HSE06-D3(BJ)//r²SCAN+rVV10 with a CCSD(T) cluster correction predicts that the reaction GeCl2(g) → GeCl2* (addition to dangling bonds; the Ge atom bridges the two sites) at two bonded surface atoms (bare Si and bare Si) on H-terminated Si(110) except at the reaction site (1.25 nm² cell) (remark: not checked against measurements; one of the step's bonds has already formed) has an energy of adsorption before reaction, with negative values for bound states of -0.84 eV.
ωB97M-V//r²SCAN+rVV10 gives the reaction O-TaCl4* + BEt3 → O-TaEtCl3* + BEt2Cl (ligand swap with a co-reactant; following O-H* + TaCl5 → O-TaCl4* + HCl; the grafted Ta is bonded to one O and one OH of the surface) on SiO2(101) surface (α-cristobalite) bearing 4.9 OH/nm² as single silanols (1.63 nm² cell) (remark: not checked against measurements) an energy of adsorption before reaction, with negative values for bound states of -0.65 eV, an energy of reaction between isolated reactants and isolated products of 0.54 eV, a reaction energy from separated reactants to separated products, best site found of 0.29 eV, a pre-desorption reaction energy, from separated reactants to adsorbed products of 0.00 eV and a product desorption energy of 0.54 eV.